BeO (F-43m) | r2SCAN meta-GGA | mean longitudinal optical phonon energy 137 meV
CuNiS3Sb (P2_12_12_1) | r2SCAN meta-GGA | mean longitudinal optical phonon energy 17 meV
MgSe2Zn (P3m1) | r2SCAN+rVV10 and r2SCAN | mean longitudinal optical phonon energy 35 meV
Cu2Se2SiTe2Zn (C2) | r2SCAN meta-GGA | mean longitudinal optical phonon energy 27 meV
InPSeS3 (P1) | r2SCAN+rVV10 and r2SCAN | mean longitudinal optical phonon energy 26 meV
AgBO2 (C2/c) | r2SCAN+rVV10 and r2SCAN | mean longitudinal optical phonon energy 49 meV
Na3PaF8 (I4/mmm) | r2SCAN meta-GGA | mean longitudinal optical phonon energy 51 meV
O7Pt2Sc2 (Fd-3m) | r2SCAN meta-GGA | mean longitudinal optical phonon energy 51 meV
Al2BiGaSe6 (C2/c) | r2SCAN+rVV10 and r2SCAN | mean longitudinal optical phonon energy 21 meV
Cu2InO4Y (P-3m1) | r2SCAN meta-GGA | mean longitudinal optical phonon energy 57 meV
BaCuSeTe2Y (Cmcm) | r2SCAN+rVV10 and r2SCAN | mean longitudinal optical phonon energy 21 meV
MgGa2Te4 (I-4) | r2SCAN+rVV10 and r2SCAN | mean longitudinal optical phonon energy 26 meV
O4Sc2Sr (Pnma) | r2SCAN meta-GGA | mean longitudinal optical phonon energy 77 meV
O6PdPt2Zn (Cmmm) | r2SCAN meta-GGA | mean longitudinal optical phonon energy 33 meV
Al2Fe3Si3 (P-1) | r2SCAN meta-GGA | mean longitudinal optical phonon energy 50 meV
Al2WO6 (P42/mnm) | r2SCAN meta-GGA | mean longitudinal optical phonon energy 95 meV
rhombohedral KIO3 (R3m) | r2SCAN meta-GGA | mean longitudinal optical phonon energy 32 meV
majindeite (Mg2Mo3O8) | r2SCAN+U | mean longitudinal optical phonon energy 74 meV
InIrMgZr (F-43m) | r2SCAN meta-GGA | mean longitudinal optical phonon energy 23 meV
As2OSr4 (I4/mmm) | r2SCAN+rVV10 and r2SCAN | mean longitudinal optical phonon energy 24 meV
Mg2SSe2Zn (Cmc2_1) | r2SCAN meta-GGA | mean longitudinal optical phonon energy 41 meV
AgGa5S8 (P-42m) | r2SCAN meta-GGA | mean longitudinal optical phonon energy 35 meV
MgSe4SnZn (I-4) | r2SCAN+rVV10 and r2SCAN | mean longitudinal optical phonon energy 28 meV
PrIn2Cl5 (Pnma) | r2SCAN+rVV10 and r2SCAN | mean longitudinal optical phonon energy 20 meV
Mg7N6Si (Ibam) | r2SCAN meta-GGA | mean longitudinal optical phonon energy 76 meV
wurtzite SZn | r2SCAN meta-GGA | mean longitudinal optical phonon energy 42 meV
Ba2MgAsP (Cmc21) | r2SCAN+rVV10 and r2SCAN | mean longitudinal optical phonon energy 28 meV
CsO3V (Pbcm) | r2SCAN meta-GGA | mean longitudinal optical phonon energy 33 meV
LiNb3O8 (C2/c) | r2SCAN meta-GGA | mean longitudinal optical phonon energy 87 meV
YAsS3 (Ama2) | r2SCAN+rVV10 and r2SCAN | mean longitudinal optical phonon energy 37 meV
Sr3GeO (Imma) | r2SCAN+rVV10 and r2SCAN | mean longitudinal optical phonon energy 24 meV
CdSe (P6_3mc) | r2SCAN+rVV10 and r2SCAN | mean longitudinal optical phonon energy 26 meV